| Crystal | System | Method | Remark | Result |
|---|---|---|---|---|
| amorphous SiO2 with a surface OH concentration of 4.1 × 10¹⁴ cm⁻² | etch step (*O)3Si(OH) + H2O(g) → (*O)2Si(OH)2 + *OH (H2O breaking the Si-O back bond, with a neighbouring group of the surface as the proton's relay), initial d(Si-O) = 1.59, 1.62, 1.64, 1.65 Å at the reacting Si, 1.65 Å bond broken, cell area 1.45 nm² | transition-state theory on HSE06-D3(BJ)//r²SCAN+rVV10 with a CCSD(T) cluster correction | r2SCAN+rVV10 missed its lab check on barriers; a higher saddle may lie on the way; one patch of a glass that a learned potential made; one site of one small amorphous model; the surface is metastable, as it has a lower form | log10 of the rate of crossing the barrier in s⁻¹ (from the gas at 1 Torr, per free site, 25 °C) -16.4; log10 of the rate of crossing the barrier in s⁻¹ (from the gas at 1 Torr, per free site, 250 °C) -8.9; log10 of the rate of crossing the barrier in s⁻¹ (from the gas at 1 Torr, per free site, 600 °C) -4.7; log10 of the rate constant of crossing the barrier in s⁻¹ (from the adsorbed state, 25 °C) -15.4; log10 of the rate constant of crossing the barrier in s⁻¹ (from the adsorbed state, 250 °C) -3.8; log10 of the rate constant of crossing the barrier in s⁻¹ (from the adsorbed state, 600 °C) 2.3 |
| H-terminated Si(100)-(2×1), one H per dimer atom | etch step H2O2(g) → H2O (near the surface, with no covalent bond to it) + O (on the site's own Si and its neighbour Si), with the surface's Si-Si parted (the first reaction of H2O2 near the Si-H end group's bond of (*Si)2(*SiH)SiH), lateral cell area of 1.18 nm² | transition-state theory on r²SCAN+rVV10 | this method missed its lab check on barriers; another bond may react more easily | log10 of the rate of crossing the barrier in s⁻¹ (from the gas at 1 Torr, per free site, 25 °C) -6.8; log10 of the rate of crossing the barrier in s⁻¹ (from the gas at 1 Torr, per free site, 250 °C) -2.8; log10 of the rate of crossing the barrier in s⁻¹ (from the gas at 1 Torr, per free site, 600 °C) -0.4; log10 of the rate constant of crossing the barrier in s⁻¹ (from the adsorbed state, 25 °C) -1.1; log10 of the rate constant of crossing the barrier in s⁻¹ (from the adsorbed state, 250 °C) 4.7; log10 of the rate constant of crossing the barrier in s⁻¹ (from the adsorbed state, 600 °C) 7.8 |
| H-covered Si(110) surface, apart from the reacting sites | reaction SiH4(g) → SiH3* + H* (dissociative adsorption) at two bonded surface atoms (bare Ge and bare Ge), 1.25 nm² slab cell | transition-state theory on HSE06-D3(BJ)//r²SCAN+rVV10 with a CCSD(T) cluster correction | r2SCAN+rVV10 missed its lab check on barriers | log10 of the rate of crossing the barrier in s⁻¹ (from the gas at 1 Torr, per free site, 400 °C) -1.3; log10 of the rate of crossing the barrier in s⁻¹ (from the gas at 1 Torr, per free site, 600 °C) -0.3; log10 of the rate of crossing the barrier in s⁻¹ (from the gas at 1 Torr, per free site, 800 °C) 0.3; log10 of the rate of crossing the barrier in s⁻¹ (from the gas at 1 Torr, per free site, 1000 °C) 0.8; log10 of the rate constant of crossing the barrier in s⁻¹ (from the adsorbed state, 400 °C) 5.7; log10 of the rate constant of crossing the barrier in s⁻¹ (from the adsorbed state, 600 °C) 7.0 |